Calculated properties

Compound & Case & Theory & Remark & ⁸⁹Y HFC principal value (smallest in magnitude) [MHz] & Intermediate-magnitude principal value of the ⁸⁹Y hyperfine tensor [MHz] & Largest-magnitude principal value of the ⁸⁹Y hyperfine tensor [MHz] \\
\hline
cubic yttrium sesquioxide & F$_{O}$-Hf$_{Y}$ pair, charge -1, spin 1/2, on the Y site with 6 O at a mean 2.28 Å, about C1 symmetry, nucleus: Y with 6 O at 2.24 to 2.39 Å, 3.77 Å from the atom with the most spin & HSE & hardly checked against measurements for such a metal; the orbital term is left out, and may be large; the isotropic part lacks core polarization & -23.3 & -24.3 & -32.9 \\